Simulation summary

## Cs2Pr2ZrSe6 [C2/m]
r2SCAN+rVV10 results
distance to the next valence band: 0.00 eV

## rhombohedral Ag3Al2F9 [R-3c, No. 167]
r²SCAN results
distance to the next valence band: 0.00 eV

## SrSi2B2O8 [Pnma]
r²SCAN results
distance to the next valence band: 0.00 eV

## orthorhombic TlSr2ScO5 [Ima2, No. 46]
r²SCAN results
distance to the next valence band: 0.00 eV

## triclinic Na3Th(PO4)(P2O7) [P-1, No. 2]
r²SCAN results
distance to the next valence band: 0.00 eV

## monoclinic Sn2(SO4)F2·H2O [P21/c, No. 14]
r2SCAN+rVV10 results
distance to the next valence band: 0.00 eV

## monoclinic Na2Mo2O5(SeO3)2 [C2/c, No. 15]
r²SCAN results
distance to the next valence band: 0.14 eV

## tetragonal Pb4GeS5 [I4, No. 79]
r2SCAN+rVV10 results
distance to the next valence band: 0.58 eV